Simulation summary

## CoNi3Ge2Si2 (Pm)
GGA-PBE results
DOS within ~0.2 eV of EF: 0.305 states/eV per atom

## trigonal Cu2Al3 (P-3m1, No. 164), biaxially strained by -0.8% in the (0001) plane
LDA results
DOS within ~0.2 eV of EF: 0.240 states/eV per atom
E_strain: 1.550 meV per atom
⟨σ∥⟩ (tension positive): -2.335 GPa

## cubic MnFe2Si (Fm-3m, No. 225), uniaxially strained by +2% along [111]
GGA-PBEsol results
DOS within ~0.2 eV of EF: 1.000 states/eV per atom
mean Fermi velocity ⟨vF⟩: 1.326 10⁵ m/s
DOS spin polarization near EF: 97.91 %
maximum local spin moment: 2.419 μ_B
E_strain: 5.569 meV per atom
uniaxial stress σ (positive in tension): 8.244 GPa

## hexagonal TiS (P-6m2, No. 187)
GFN1-xTB (tight binding) results
DOS within ~0.2 eV of EF: 2.015 states/eV per atom
mean Fermi velocity ⟨vF⟩: 0.616 10⁵ m/s

## tetragonal Ga2InAsSb2 (I-4m2, No. 119)
WC results
DOS within ~0.2 eV of EF: 0.381 states/eV per atom

## hexagonal TaPbSe2 (P-6m2, No. 187), +6.75% shear deformation between [0001] and [1-100]
r²SCAN results
DOS within ~0.2 eV of EF: 0.420 states/eV per atom
mean Fermi velocity ⟨vF⟩: 5.214 10⁵ m/s

## tetragonal Li2FeCoP2 (P-4m2, No. 115), biaxially strained by +0.5% in the (001) plane
GGA-PBEsol results
remark: doubtful: the average over energy may be far from the value at the Fermi level itself, and can even change the other way
DOS within ~0.2 eV of EF: 0.240 states/eV per atom

## rhombohedral ordered NiGe0.25Si0.75 (R3, No. 146)
GGA-PBE results
DOS within ~0.2 eV of EF: 0.339 states/eV per atom

## Fe3Ni3AlSb (Amm2), -1.5% biaxial strain in the (001) plane
GGA-PBEsol results
DOS within ~0.2 eV of EF: 0.776 states/eV per atom
DOS spin polarization near EF: -26.23 %
maximum local spin moment: 1.978 μ_B
E_strain: 5.790 meV per atom
⟨σ∥⟩ (tension positive): -5.206 GPa

## Ti4Si3Ge (P2/m), +1% biaxial strain in the (100) plane
WC results
DOS within ~0.2 eV of EF: 0.532 states/eV per atom

## tetragonal PdCoB2 (I-4m2, No. 119)
GGA-PBE results
DOS within ~0.2 eV of EF: 0.300 states/eV per atom

## CoAgB2 (Amm2)
GGA-PBEsol results
DOS within ~0.2 eV of EF: 0.406 states/eV per atom
mean Fermi velocity ⟨vF⟩: 2.942 10⁵ m/s

## tetragonal Si5C3Ge2 (I-4m2, No. 119), uniaxially strained by +3.6% along [001]
r²SCAN results
DOS within ~0.2 eV of EF: 0.216 states/eV per atom

## cubic TiH2, biaxially strained by -2.25% in the (110) plane, cell otherwise fixed
GGA-PBE results
DOS within ~0.2 eV of EF: 0.530 states/eV per atom
mean Fermi velocity ⟨vF⟩: 1.989 10⁵ m/s
E_strain: 6.289 meV per atom
⟨σ∥⟩ (tension positive): -6.830 GPa

## SnSi7 (P3m1), -1% biaxial strain in the (0001) plane
rSCAN results
DOS within ~0.2 eV of EF: 0.070 states/eV per atom

## orthorhombic HfZrTaNb2N5 (Imm2, No. 44), +1.2% shear deformation between [001] and [100]
vdW-DF-C09 results
DOS within ~0.2 eV of EF: 0.369 states/eV per atom

## trigonal Pt2Al3 (P-3m1, No. 164), biaxially strained by -2.4% in the (0001) plane
GGA-PBE results
DOS within ~0.2 eV of EF: 0.167 states/eV per atom
E_strain: 16.59 meV per atom
⟨σ∥⟩ (tension positive): -7.042 GPa

## tetragonal TiTaRu2 (P4/mmm, No. 123), under 4 GPa
r²SCAN results
DOS within ~0.2 eV of EF: 0.697 states/eV per atom
mean Fermi velocity ⟨vF⟩: 3.202 10⁵ m/s

## orthorhombic VNbO4 (Cmmm, No. 65)
SCAN results
DOS within ~0.2 eV of EF: 0.383 states/eV per atom
DOS spin polarization near EF: 81.29 %
maximum local spin moment: 1.640 μ_B

## orthorhombic Ag3In (Cmmm, No. 65)
LDA results
DOS within ~0.2 eV of EF: 0.270 states/eV per atom

## orthorhombic CuGaCd (Pmmm, No. 47), biaxially strained by -2.25% in the (001) plane
LDA results
DOS within ~0.2 eV of EF: 0.298 states/eV per atom
mean Fermi velocity ⟨vF⟩: 10.69 10⁵ m/s
E_strain: 13.33 meV per atom
⟨σ∥⟩ (tension positive): -5.862 GPa

## trigonal Ni2In3 (P-3m1, No. 164), under 6 GPa
GGA-PBE results
DOS within ~0.2 eV of EF: 0.309 states/eV per atom

## Co4HfZrSi4 (C2/m), +1% uniaxial strain along [100]
GGA-PBE results
DOS within ~0.2 eV of EF: 0.503 states/eV per atom
E_strain: 1.026 meV per atom
uniaxial stress σ (positive in tension): 2.643 GPa

## GaBNAs (P3m1), on the lattice of GaBNP
r²SCAN+rVV10 results
DOS within ~0.2 eV of EF: 0.233 states/eV per atom
mean Fermi velocity ⟨vF⟩: 9.999 10⁵ m/s

## orthorhombic RuVO4 (Cmmm, No. 65), biaxially strained by -1.5% in the (001) plane
BLYP results
DOS within ~0.2 eV of EF: 0.622 states/eV per atom

## orthorhombic CoSnH3 (Cmcm, No. 63)
r²SCAN+rVV10 results
DOS within ~0.2 eV of EF: 0.424 states/eV per atom

## orthorhombic Cs2HgGeCl6 (Amm2, No. 38), uniaxially strained by +1.5% along [001], zero transverse strain
GGA-PBEsol results
DOS within ~0.2 eV of EF: 0.045 states/eV per atom
E_strain: 0.587 meV per atom
uniaxial stress σ (positive in tension): 0.419 GPa

## rock salt InN (Fm-3m, No. 225), uniaxially strained by +1.5% along [001], zero transverse strain
LDA results
remark: doubtful: the result may owe much to the strain of another method's geometry
DOS within ~0.2 eV of EF: 0.060 states/eV per atom

## WTi3Si4 (Pmm2), -1.5% uniaxial strain along [001], other dimensions held
GGA-PBEsol results
remark: doubtful: the average over energy may be far from the value at the Fermi level itself, and can even change the other way
DOS within ~0.2 eV of EF: 0.474 states/eV per atom

## TaSn2S3Se3 (P3m1), at 1 GPa
optB88-vdW results
DOS within ~0.2 eV of EF: 0.279 states/eV per atom

## ReSSe (R3m), on the lattice of WSSe
r²SCAN+rVV10 results
DOS within ~0.2 eV of EF: 0.978 states/eV per atom
mean Fermi velocity ⟨vF⟩: 2.367 10⁵ m/s

## fluorite-type CoSi2 (Fm-3m), at 6 GPa
LAK results
DOS within ~0.2 eV of EF: 0.316 states/eV per atom
mean Fermi velocity ⟨vF⟩: 7.933 10⁵ m/s